| crystal | space group | method | remark | result |
|---|---|---|---|---|
| Mg2PbS3 | P-3m1, No. 164 | LDA | - | hole eff. mass (directional harmonic avg.) 0.381 m0 |
| Ga3PAsSb | Cm, No. 8 | HLE17 | - | hole eff. mass (directional harmonic avg.) 0.090 m0 |
| K4PdPtS4 | Cm, No. 8 | r²SCAN+D3(BJ)-ATM | doubtful | hole eff. mass (directional harmonic avg.) 1.428 m0 |
| Li6AsSb | P-6m2, No. 187 | r²SCAN | - | hole eff. mass (directional harmonic avg.) 0.439 m0 |
| Ba2Se2S | P-1 | TM | - | hole eff. mass (directional harmonic avg.) 1.119 m0 |
| K2NaGaI4 | P2/m | r²SCAN | doubtful | hole eff. mass (directional harmonic avg.) 1.899 m0 |
| Zn2SnGeO6 | R3, No. 146 | r²SCAN+rVV10 | - | hole eff. mass (directional harmonic avg.) 2.204 m0 |
| ZnCdSn3O8 | Cm, No. 8 | HISS | doubtful | hole eff. mass (directional harmonic avg.) 2.181 m0 |
| CdSnTeO6 | P312, No. 149 | BEEF-vdW | - | hole eff. mass (directional harmonic avg.) 4.322 m0; isotropic shear modulus μ (Hill approximation) 42.84 GPa; Young's modulus (Voigt–Reuss–Hill average) 112.5 GPa; elastic constant C11 224.2 GPa; elastic constant C12 109.7 GPa |
| Sr3PbS4 | Pm-3m | r²SCAN | - | hole eff. mass (directional harmonic avg.) 0.181 m0; ΔE_mix vs. Fm-3m PbS and Fm-3m SrS -9.433 meV/atom |
| BaPbTe2 | R-3m | PBEsol | - | hole eff. mass (directional harmonic avg.) 0.347 m0; isotropic shear modulus μ (Hill approximation) 19.71 GPa; Young's modulus (Voigt–Reuss–Hill average) 50.39 GPa; elastic constant C11 62.10 GPa; elastic constant C12 18.46 GPa |
| Cd4MgTe5 | I-4m2, No. 119 | PBEsol | - | hole eff. mass (directional harmonic avg.) 0.199 m0; isotropic shear modulus μ (Hill approximation) 13.55 GPa; Young's modulus (Voigt–Reuss–Hill average) 36.55 GPa; elastic constant C11 62.44 GPa; elastic constant C12 24.00 GPa |
| CdZn3O4 | P-4m2 | r²SCAN+D4 | - | hole eff. mass (directional harmonic avg.) 0.390 m0 |
| PbZn4SSe4 | I-4m2, No. 119 | PBEsol | - | hole eff. mass (directional harmonic avg.) 0.735 m0 |
| MgLu2SnO6 | R-3 | OFR2 | doubtful | hole eff. mass (directional harmonic avg.) 1.996 m0 |
| NaAg3TiS4 | P-43m, No. 215 | r²SCAN | - | hole eff. mass (directional harmonic avg.) 0.710 m0 |
| CsRbK2O4 | C2 | LDA | doubtful | hole eff. mass (directional harmonic avg.) 6.983 m0 |
| Sr2ZrTiO6 | C2/m, No. 12 | r²SCAN | doubtful | hole eff. mass (directional harmonic avg.) 1.952 m0 |
| CsPb2F5 | I4/mmm, No. 139 | PBEsol | - | hole eff. mass (directional harmonic avg.) 0.832 m0; elastic constant C11 92.35 GPa; elastic constant C12 40.40 GPa; elastic constant C13 4.88 GPa; elastic constant C33 24.07 GPa |
| KAsO3 | R-3, No. 148 | r²SCAN | doubtful | hole eff. mass (directional harmonic avg.) 3.956 m0 |
| InGa2AlSb4 | Pmm2 | r²SCAN | - | hole eff. mass (directional harmonic avg.) 0.092 m0 |
| LiAuP2 | C2/m, No. 12 | r²SCAN | - | hole eff. mass (directional harmonic avg.) 0.291 m0 |
| KCP | Cc, No. 9 | r²SCAN | doubtful | hole eff. mass (directional harmonic avg.) 4.876 m0 |
| Ca3Cd2Se4Te | Cm | optB88-vdW | - | hole eff. mass (directional harmonic avg.) 0.392 m0 |